crystal; space group; case; method; remark; result
RuO(CH2CHCHCH2)/Ru(0001); -; -; rev-vdW-DF2; -; "minimum Ru(ads)-Ru(surf) bond distance 2.35 Å; smallest bond length between C of the adsorbate and Ru of the surface 2.16 Å; smallest bond length between H of the adsorbate and Ru of the surface 2.01 Å; smallest bond length between O of the adsorbate and Ru of the surface 1.98 Å; longest intra-adsorbate C-C bond length 1.47 Å; d(Ru–C) in the adsorbate 2.09 Å"
SiO2 with an amorphous structure; -; one Xe atom, min.-energy site, 1 cell, d(center–nearest atom) = 3.07 Å in pristine glass, min. contact d(Xe···O) = 3.18 Å; PBE0-D3(BJ) on r2SCAN+rVV10 geometries; "not checked against measurements; a learned potential made the glass"; gas insertion energy E_ins (w.r.t. the free gas, negative for binding) -0.05 eV
OH-terminated anatase TiO2(001) (4.7 terminal OH nm⁻²); -; "Ti atom (in C4H12N2Ti; bonded to 2 N, and to 3 O of the surface) of the adsorbed product of the step O-H* + O-Ti(NMe2)3* → (O)2Ti(NMe2)2* + HNMe2 (earlier: Ti(NMe2)4 binds at O-H and loses NMe2 as HNMe2), adsorbate coverage of 0.78 per nm²"; PBEsol ΔSCF on r2SCAN+rVV10 geometries; "not checked against measurements; the real surface's full reconstruction is left out; the product may have lower forms; less sure for a transition metal in a compound"; core-level Ti 2p3/2 binding-energy shift (relative to Ti bonded to 4 N in gaseous Ti(NMe2)4) 1.68 eV
3C-SiC; F-43m; substitutional Ir on the C site, charge state +1; r2SCAN + T-matrix; "not checked against measurements; the defect's scattering is probably a little low; a weak resonance can come from the cell's size"; phonon frequency at the scattering resonance 2.9 THz